Within PBEsol, the (001) facet of HfMoGe (space group Pnma) (thickness t = 16.5 Å) is found to have a DOS near EF (about ±0.2 eV) of 0.505 states/eV per atom. A (101) slab of MgZr2Au3 (approximately 12 Å in thickness, {301}-oriented in the parent tetragonal frame, mercury in place of the outermost gold) was studied in BLYP, where its DOS near EF (about ±0.2 eV) equals 0.819 states/eV per atom. Within r2SCAN, the (001) facet of HfCoAl2 (space group Cmcm) (thickness t = 16.5 Å) is found to have a DOS near EF (about ±0.2 eV) of 0.381 states/eV per atom. Within r2SCAN, the (100) surface of Hf2Si (space group I4/mcm) (13.0 Å film) is found to have a DOS near EF (about ±0.2 eV) of 0.556 states/eV per atom. Within rev-vdW-DF2, a (110) slab of Ca2YZn3 (≈8-Å-thick layer) is found to have a DOS near EF (about ±0.2 eV) of 1.009 states/eV per atom. The (101) facet of SrGa6 (space group P4/nbm) (thickness t = 11.9 Å) was studied in HSE06, where its DOS near EF (about ±0.2 eV) equals 0.274 states/eV per atom. The (11-20) facet of YNi4Ga2Al (space group R-3m) (thickness t = 8.0 Å) was studied in r2SCAN, where its DOS near EF (about ±0.2 eV) equals 0.587 states/eV per atom. The (100) surface of ZrTiAs (space group I4/mmm) (7.5 Å film) was studied in HSE06, where its DOS near EF (about ±0.2 eV) equals 0.713 states/eV per atom.